PtPd3Te8 (C2/m, No. 12), neutral Pt on the Pd site (Pt_Pd) (site 2 of 2), 36-atom cell, from the pure elements
functional: PET-OMAD-S (machine-learned potential)
defect formation energy: -0.12 eV

ZnGaAsS (R3m, No. 160), (11-20) face, 9.8 Å film
functional: HSE06
electron affinity: 3.49 eV

ZnN6 (C2), neutral N vacancy (site 6 of 8), 42-atom cell
functional: r2SCAN
net spin moment of the cell: 1 μB
largest spin moment on one atom: 0.197 μB

Fe3Si (Fm-3m, No. 225), Sn atom occupying a Fe lattice site (Sn_Fe) (next to 8 Fe), 1 in 24
functional: PET-OMat-S (machine-learned potential)
substitution energy: 2.12 eV

Ag2Cu3Al, (001) film, about 13 Å thick (on the ordered crystal's own axes)
functional: HSE06
work function: 4.65 eV

LaPdAuIn (R3m, No. 160)
functional: PBEsol
lowest optical phonon at the zone centre (negative if imaginary): 50.31 cm⁻¹

ZrWSi, (001) film, about 8 Å thick (on the ordered crystal's own axes), with Ti for the outermost Zr
functional: vdW-DF-cx
calculated band gap: 0.00 eV

PdBiAs (P2_13, No. 198), (001) face, 6.3 Å film
functional: PBEsol
remark: doubtful
density of states within about 0.2 eV of the Fermi level: 0.427 states/eV per atom

CaRhSi (P4/nmm, No. 129), Ni atom occupying a Si lattice site (Ni_Si), 1 in 8
functional: PET-OMat-S (machine-learned potential)
substitution energy: 1.80 eV

BaLaCuS3 (P2_1/m, No. 11), (010) face, 8.1 Å film
functional: r2SCAN
ionization potential: 4.27 eV

Ge5Si3C6 (P1, No. 1), neutral Si on the C site (Si_C) (site 4 of 6), 28-atom cell, from the pure elements
functional: LDA
remark: doubtful: it includes the strain energy of another functional's geometry
defect formation energy: 0.83 eV

Y3PdAl3Si2 (P-62m, No. 189), (10-10) face, 17.8 Å film
functional: HSEsol
work function: 2.90 eV

CePd2Si2 (I4/mmm, No. 139)
functional: SevenNet-l3i5 (machine-learned potential)
volume: 17.8 Å³ per atom

Ge2SbS3 (P21/m)
functional: r2SCAN+SOC
density of states within about 0.4 eV of the Fermi level: 0.186 states/eV per atom

Ta3MoRh2Co2 (Fmm2, No. 42)
functional: PBEsol
density of states within about 0.4 eV of the Fermi level: 0.842 states/eV per atom
highest zone-centre vibration of the computed cell: 247.0 cm⁻¹
energy of mixing from Mo2RhCo and Ta2RhCo in the Pmmm structure: -9.825 meV/atom

Sc5GaN6 (Pmmm, No. 47), neutral Sc-site vacancy (V_Sc) (site 1 of 3), 48-atom cell
functional: PBEsol
calculated widest gap near the Fermi level: 0.519 eV
calculated gap between filled and empty levels: 0.000 eV

NbCo (Pnma), (010) surface, 7.9 Å film
functional: r2SCAN+rVV10
density of states within about 0.2 eV of the Fermi level: 0.961 states/eV per atom

CaAg3In (I4mm, No. 107), (100) face, 6.2 Å film
functional: r2SCAN
mean distance to the nearest neighbour: 2.789 Å
distance between the film's outermost nuclei: 4.735 Å
shortest distance between two atoms: 2.695 Å

NbNiSi (Pnma), (001) surface, 3.5 Å film
functional: vdW-DF-cx
density of states within about 0.2 eV of the Fermi level: 0.787 states/eV per atom

IrRhIn2 (Fm-3m, No. 225), (110) face, 11.3 Å film
functional: HSE06
density of states within about 0.2 eV of the Fermi level: 0.344 states/eV per atom

Fe4Rh5Cu (P4/mmm), (101) surface, 8.8 Å film
functional: r2SCAN+rVV10
net moment: 1.90 μB per atom

Heusler GdPd2In, (110) face, 9.5 Å film
functional: HSE06
remark: doubtful: it includes the strain energy of another functional's geometry
surface energy: 0.88 J/m²

marcasite-type OsTe2, (100) face, 15.8 Å film
functional: MS-PBEl
work function: 4.46 eV

HfZr2CN2 (I4/mmm, No. 139), (110) face, 6.9 Å film
functional: r2SCAN
density of states within about 0.2 eV of the Fermi level: 0.211 states/eV per atom

In5As2Sb3 (C2/m, No. 12), (100) face, 11.9 Å film
functional: HSE06
remark: doubtful: it includes the strain energy of another functional's geometry
surface energy: 0.40 J/m²

Co5Cu (P-6m2, No. 187), (11-20) face, 4.9 Å film
functional: HSE06
remark: doubtful: it includes the strain energy of another functional's geometry
surface energy: 1.57 J/m²

chalcopyrite MgGeP2, Au atom occupying a Mg lattice site (Au_Mg), 1 in 10
functional: PBEsol
substitution energy: 1.45 eV

inverse spinel MgIn2O4 (Imma, No. 74), Ag atom occupying a Mg lattice site (Ag_Mg), 1 in 4
functional: r2SCAN-L
net spin moment of the cell: 1 μB
largest spin moment on one atom: 0.424 μB

Rh2Pt (P-3m1, No. 164), Ir atom occupying a Pt lattice site (Ir_Pt), 1 in 9
functional: LDA
remark: doubtful: it includes the strain energy of another functional's geometry
substitution energy: 0.05 eV

PdNi2Sn4 (C2/m, No. 12)
functional: r2SCAN
shortest distance between two atoms: 2.653 Å

YSc2Cu, (110)-oriented film, about 8 Å thick (on the ordered crystal's own axes), with Hf for the outermost Sc
functional: MS0
density of states within about 0.2 eV of the Fermi level: 1.042 states/eV per atom
spin polarisation near the Fermi level: -6.53 %
largest spin moment on one atom: 0.245 μB

Fe2Pd8Au (C2/m, No. 12)
functional: EAM (force field)
volume: 14.4 Å³ per atom